We ran r2SCAN+rVV10 on a free-standing fluorite (Fm-3m) CeO₂(110) slab with 8 cation layers (NH₃ adsorbed on both faces, 1 per 42 Å² on each) (remark: not checked against measurements) and found that its longitudinal surface stress along the 5.43 Å edge of the surface cell (negative if compressive) is -0.31 N/m, its surface stress component perpendicular to the 5.43 Å axis (positive in tension) is 3.10 N/m and its absolute value of the shear surface stress τxy with x parallel to the 5.43 Å lattice vector is 0.01 N/m.